Calculated properties

r2SCAN+D3(BJ) run on TiHf4Se10 in #164, neutral Se-site vacancy (site 5 of 5), periodic cell with 45 atoms finished: average displacement of first-nearest-neighbor atoms away from the defect site = 0.302 Å, largest host-atom relaxation distance = 0.329 Å
r2SCAN meta-GGA run on CoPdAs6 in C2/m, neutral O interstitial, 32-atom cell, from the pure elements finished: formation energy E_f = -0.98 eV
HSE06 hybrid DFT run on M-type lutetium tantalate in #15, Re-on-Lu substitution, 12.5% Re substitution finished: cell parameter a = 6.894 Å, length of lattice vector b = 10.89 Å, lattice constant c = 4.988 Å, mean dopant–neighbour distance over the 8 closest atoms = 2.347 Å, change in average atomic volume = -0.478 %
r2SCAN+rVV10 run on W2ReMoSn2 in Cmcm finished: density of electronic states g(E) within roughly 0.4 eV on either side of the Fermi level = 0.399 states/eV per atom, alloy formation enthalpy from the I4/mmm parent compounds WMoSn and WReSn = -12.97 meV per atom
PBEsol+DMFT run on Ni2FeS4 in #141, neutral S-site vacancy, periodic cell with 28 atoms finished: largest screened d-shell local moment in the paramagnetic phase = 2.482 Bohr magnetons, maximum instantaneous local moment of a d shell = 2.756 Bohr magnetons
N12-SX run on Na2CdTiO4 in I-4, (100) surface, 12.7 Å film finished: theoretical direct band gap = 3.979 eV
r2SCAN+rVV10 run on Cu4Ti in #87 finished: density of electronic states g(E) within roughly 0.4 eV on either side of the Fermi level = 0.522 states/eV per atom
DFT (PBEsol) run on SrAu3Sn3 in Pmmn, (001) surface, 9.5 Å film (remark: doubtful) finished: density of electronic states g(E) within roughly 0.2 eV on either side of the Fermi level = 0.323 states/eV per atom
WC run on In3Fe2Sr in #63, Ru-on-Fe substitution, 1/8 substitution (remark: not the ground state) finished: density of electronic states g(E) within roughly 0.4 eV on either side of the Fermi level = 0.858 states/eV per atom, spin polarisation near the Fermi level = -46.16 %, total magnetic moment per cell = 17.11 Bohr magnetons, maximum atom-resolved spin moment = 2.607 Bohr magnetons
r2SCAN+rVV10 run on KScSe2 in R-3m, (11-20) surface, 9.9 Å film finished: electron affinity (EA) = 2.96 eV
r2SCAN meta-GGA run on dinickel boride (Ni2B) in #62, (001)-oriented surface, 9.3-Å-thick slab finished: E_surf = 2.32 J/m²
HSE06 hybrid DFT run on Al2AgBa in #12 finished: cell volume per atom = 27.3 A^3/atom
SevenNet-l3i5 (machine-learned potential) run on BiSnIn in #156, neutral Sn-site vacancy, 27-atom supercell, referenced to the pure elements finished: formation energy E_f = 0.12 eV
r2SCAN+D4 run on Bi3Sb5O4S8 in #44 (remark: doubtful: the gap is so narrow that the bands may be inverted) finished: harmonic average of the effective mass of holes over crystal directions = 0.089 m₀
r2SCAN+D3(BJ) run on AlTaSeS3 in C2/m finished: theoretical energy band gap = 0.00 eV
DFT (PBEsol) run on YTlSSe in P63mc, P substituting for S, 1 in 8 (remark: doubtful) finished: total magnetic moment per cell = 0.226 Bohr magnetons, maximum atom-resolved spin moment = 0.056 Bohr magnetons